DFT results

Crystal	Space group	Case	Functional	Remark	Result
C11b Cr₂Al	-	uniaxially strained by +1.5% along [001]	r2SCAN+rVV10	-	electronic density of states near the Fermi level (within about 0.2 eV) 0.766 states/eV per atom; ⟨v_F⟩ 3.098 10⁵ m/s; strain-induced change in total energy 1.974 meV atom⁻¹; uniaxial tensile stress (negative in compression) 3.618 GPa
Ag7In2	P-3m1	-	DFT-PBEsol	-	electronic density of states near the Fermi level (within about 0.2 eV) 0.273 states/eV per atom
HfPtTe₄ (hafnium platinum telluride)	C2/m	-	rev-vdW-DF2	-	electronic density of states near the Fermi level (within about 0.2 eV) 0.412 states/eV per atom
NaSnTe₂ (sodium tin telluride)	I4/mcm	-	optB86b-vdW	-	electronic density of states near the Fermi level (within about 0.2 eV) 0.276 states/eV per atom
Bi-IV	-	ε_biax = -1.5% in the (010) plane	HSEsol+SOC	-	electronic density of states near the Fermi level (within about 0.2 eV) 0.462 states/eV per atom
In₂NBi	P4/nmm	-	DFT-PBEsol	-	electronic density of states near the Fermi level (within about 0.2 eV) 0.424 states/eV per atom
CuNi₃S₄ (copper nickel sulfide)	P4̄3m	-	WC	-	electronic density of states near the Fermi level (within about 0.2 eV) 0.933 states/eV per atom
MgTiCdGa intermetallic	Pmmm	-1.5% equibiaxial strain in (010), other strain components zero	DFT-PBEsol	-	electronic density of states near the Fermi level (within about 0.2 eV) 0.469 states/eV per atom; ⟨v_F⟩ 4.279 10⁵ m/s; strain-induced change in total energy 5.996 meV atom⁻¹; average in-plane stress (tensile positive) -3.418 GPa
TaSi₃C₂Ge₂	P4̄m2	-	DFT-r2SCAN	-	electronic density of states near the Fermi level (within about 0.2 eV) 0.319 states/eV per atom
ScAgNiGa	P-6m2	-	DFT-HSE06	-	electronic density of states near the Fermi level (within about 0.2 eV) 0.356 states/eV per atom
Ag2AuSn	P3m1	-	DFT-PBEsol	-	electronic density of states near the Fermi level (within about 0.2 eV) 0.305 states/eV per atom
Ru₃Co₂ intermetallic	I4/mmm	under uniaxial strain of +2.4% in the [001] direction, other dimensions fixed	DFT-HSE06	doubtful: the cells may be in different spin or electronic states, so their differences needn't come from the stated change	electronic density of states near the Fermi level (within about 0.2 eV) 0.519 states/eV per atom; spin polarization P close to the Fermi level 5.72 %; maximum atom-resolved spin moment 2.142 μ_B
LiO (lithium oxide)	P6₃/mmc	wurtzite input cell	MS2	-	electronic density of states near the Fermi level (within about 0.2 eV) 1.076 states/eV per atom; energy relative to the P63/mmc phase 674.5 meV atom⁻¹
GdCoPbSi₂ (gadolinium cobalt lead silicide)	Aem2	at p = 7.5 GPa	BEEF-vdW	-	electronic density of states near the Fermi level (within about 0.2 eV) 0.419 states/eV per atom; spin polarization P close to the Fermi level -9.70 %; maximum atom-resolved spin moment 6.711 μ_B
SbSO	I4/mmm	at p = 6 GPa	DFT-HSE06	-	electronic density of states near the Fermi level (within about 0.2 eV) 0.034 states/eV per atom
Cd₃GeO	Pm3̄m	-	DFT-HSE06	-	electronic density of states near the Fermi level (within about 0.2 eV) 0.277 states/eV per atom
CuPtNi₂Al₂ intermetallic	Amm2	-	DFT-r2SCAN	-	electronic density of states near the Fermi level (within about 0.2 eV) 0.410 states/eV per atom
V₃NbCo₂ intermetallic	P4/mmm	-	DFT-PBEsol	-	electronic density of states near the Fermi level (within about 0.2 eV) 1.466 states/eV per atom; spin polarization P close to the Fermi level 14.36 %; maximum atom-resolved spin moment 0.772 μ_B; G_VRH 24.19 GPa; modulus of elasticity (Hill average) 69.65 GPa; stiffness matrix element C11 235.8 GPa
Sc2AgZn	Pmma	+1% biaxial strain in the (001) plane	DFT-r2SCAN	-	electronic density of states near the Fermi level (within about 0.2 eV) 0.725 states/eV per atom; strain-induced change in total energy 1.927 meV atom⁻¹; average in-plane stress (tensile positive) 1.583 GPa
Y₄O₃ (yttrium oxide)	I4/mmm	-	OFR2	-	electronic density of states near the Fermi level (within about 0.2 eV) 0.625 states/eV per atom
CoPtAgCu intermetallic	Pmm2	keeping the CoNiAgCu lattice	r2SCAN+rVV10	-	electronic density of states near the Fermi level (within about 0.2 eV) 0.482 states/eV per atom; ⟨v_F⟩ 5.072 10⁵ m/s; spin polarization P close to the Fermi level -35.94 %; maximum atom-resolved spin moment 2.013 μ_B
Nb2Co2In	P4/mbm	+1.5% uniaxial strain along [100]	DFT-PBEsol	-	electronic density of states near the Fermi level (within about 0.2 eV) 0.750 states/eV per atom; strain-induced change in total energy 1.663 meV atom⁻¹; uniaxial tensile stress (negative in compression) 2.410 GPa
Ir₂Ni₃ intermetallic	I4/mmm	-	DFT-PBEsol	doubtful	electronic density of states near the Fermi level (within about 0.2 eV) 1.570 states/eV per atom
Mn₅Pd intermetallic	P3̄m1	keeping the Co₅Pd lattice	DFT-PBEsol	doubtful	electronic density of states near the Fermi level (within about 0.2 eV) 1.292 states/eV per atom; spin polarization P close to the Fermi level 13.39 %; maximum atom-resolved spin moment 0.724 μ_B